{"compound": "SnSi7C8", "space_group": "P3m1, no. 156", "method": "r2SCAN", "remark": "doubtful: it includes the strain energy of another functional's geometry", "formation energy per atom [eV atom⁻¹]": -0.14}
{"compound": "cubic SrZrO3", "method": "GW (G0W0 from PBE)", "computed electronic band gap [eV]": 4.96}